DFT results

compound, case, functional, remark, "ε(0/-1) − E_VBM, 4H-SiC [eV]"
C on Si's site near the interface of SiO2 on the polar faces of 4H-SiC, "1.3 Å into the amorphous SiO2 from interface 2, the C face, (000-1), of 4H-SiC against SiO2, at a site bonded to 4 O", r2SCAN meta-GGA, one site in one model; a metastable level in HSE06; involves a charge that breaks a bond of the interface's own; the same calculation in HSE06 missed its lab check, 1.90